First-principles data

formula, space group, system, functional, remark, result
orthorhombic VGa, Cmcm, ε_biax = -0.75% in the (001) plane, DFT (LDA), -, density of electronic states g(E) within roughly 0.2 eV on either side of the Fermi level 0.540 states/eV per atom; Fermi-surface average of vF 2.827 10⁵ m/s; energy difference ΔE with respect to the unstrained lattice 1.102 meV atom⁻¹; average in-plane stress (σxx + σyy)/2 (tensile > 0) -1.938 GPa
LaLuNb2O8, I-4, -, DFT-HSE06, -, max. Γ phonon freq. (computed cell) 826.1 cm^-1
Bi2InSbTe6, Cm, -, vdW-DF3-opt1, doubtful: the gap is so narrow that the bands may be inverted, directional harmonic mean hole mass ⟨1/mh*⟩⁻¹ 0.339 m0
hexagonal yttrium disilicide, P6/mmm, -, DFT (LDA), -, density of electronic states g(E) within roughly 0.2 eV on either side of the Fermi level 0.619 states/eV per atom; Fermi-surface average of vF 6.517 10⁵ m/s
monoclinic ScInS3, P21/m, "under uniaxial strain of +1.5% in the [010] direction, other dimensions fixed", r2SCAN+D3(BJ), -, softest optical mode frequency at q = 0 (negative if unstable) 28.15 cm^-1
trigonal AlSnTe3, P-31m, -, rVV10, -, calculated bandgap 0.15 eV
TaGeAs, P3212, -, DFT-PBEsol, -, cell volume per atom 16.1 A^3/atom
orthorhombic TiPt5, Cmmm, in the unit cell of TiRu5, DFT (LDA), -, density of electronic states g(E) within roughly 0.2 eV on either side of the Fermi level 0.752 states/eV per atom
GaAl3P3Sb, Amm2, -, DFT-r2SCAN, -, directional harmonic mean hole mass ⟨1/mh*⟩⁻¹ 0.216 m0
monoclinic Sc6P3TeSe2, C2/m, in the unit cell of Sc6As3TeSe2, DFT-PBEsol, -, softest optical mode frequency at q = 0 (negative if unstable) 99.75 cm^-1
rhombohedral Bi2ScAlO6, R3, -, DFT-r2SCAN, doubtful, directional harmonic mean hole mass ⟨1/mh*⟩⁻¹ 2.499 m0
Ag2ZnSiS4, Pc, "+3% biaxial strain in the (010) plane, other dimensions held", DFT-PBEsol, -, energy difference ΔE with respect to the unstrained lattice 17.50 meV atom⁻¹; average in-plane stress (σxx + σyy)/2 (tensile > 0) 4.300 GPa
rhombohedral Ag3AuS2, R32, -, DFT-PBEsol, -, electron effective mass 0.41 m0
Al2HfZn3, P4/mmm, -, DFT-HSE06, doubtful: it includes the strain energy of another functional's geometry, formation energy -0.03 eV per atom
ScRhPt2, P4/mmm, -, HISS, -, softest optical mode frequency at q = 0 (negative if unstable) 125.9 cm^-1
tetragonal Mg2La2Pd, I4/mmm, ε_biax = +1.5% in the (001) plane, HSEsol, -, energy difference ΔE with respect to the unstrained lattice 1.911 meV atom⁻¹; average in-plane stress (σxx + σyy)/2 (tensile > 0) 0.682 GPa
tetragonal Ti2FeIr2PdAl2, P-4m2, ε_biax = +1% in the (001) plane, PBEsol+DMFT, -, largest screened d-shell local moment in the paramagnetic phase 0.700 μB; maximum equal-time d-shell moment 1.798 μB; quasiparticle mass enhancement 1/Z 1.616
tetragonal FeCd2Ag, P4/mmm, "(001) biaxial strain, ε∥ = +3%, ε⊥ = 0", MACE-MPA-0 (machine-learned potential), -, softest optical mode frequency at q = 0 (negative if unstable) 57.01 cm^-1
hexagonal Sc2Se, P63mc, -, DFT-r2SCAN, -, cell volume per atom 22.7 A^3/atom
trigonal SnGe6C, P3m1, uniaxial strain ∥ [0001]: +0.75%, DFT-HSE06, -, density of electronic states g(E) within roughly 0.2 eV on either side of the Fermi level 0.116 states/eV per atom
trigonal CdHgMg4S6, P3m1, -, DFT-PBEsol, -, cell volume per atom 23.4 A^3/atom
monoclinic Au4H4SeS3, Cm, -, r2SCAN+D3(BJ), without LO-TO splitting, highest phonon wavenumber at q = 0 (without LO–TO splitting) 2513 cm^-1
monoclinic Ba2SrGa2O6, C2/m, -, SevenNet-0 (machine-learned potential), without LO-TO splitting, highest phonon wavenumber at q = 0 (without LO–TO splitting) 692 cm^-1
rhombohedral BaCuAl2, R-3m, -, DFT-PBEsol, -, elastic constant C13 19.07 GPa; elastic constant C33 79.54 GPa; elastic constant C44 20.55 GPa; direction-averaged ωp 4.659 eV; ρ × λ (directional average) 12.99 10⁻¹⁶ Ω m²; ρ0λ within the basal plane 11.17 10⁻¹⁶ Ω m²